crystal, symmetry, system, method, remark, result
SbVC2, #160, "free-standing 2D crystal, 2 layers", PBE+D3(BJ), -, cleavage energy 0.47 J/m²
SnMgO2, P21/m, "Ga substituting for Sn, 1 in 8", GGA-PBEsol, -, lattice constant a 4.969 Å; lattice constant b 3.502 Å; lattice constant c 7.459 Å; mean distance from the doped site to its 4 nearest neighbours 1.999 Å; change in volume per atom -0.988 %
Al2PAs, P3m1, "(11-20) surface, 5.9 Å film", PBE+D4, doubtful: it includes the strain energy of another functional's geometry, surface energy 1.01 J/m²
Sn4Pb2S3Se3, #6, "substitutional P impurity at the Se site (P(Se)) (site 1 of 3), 1 in 6", GGA-PBEsol, doubtful, substitution energy 1.09 eV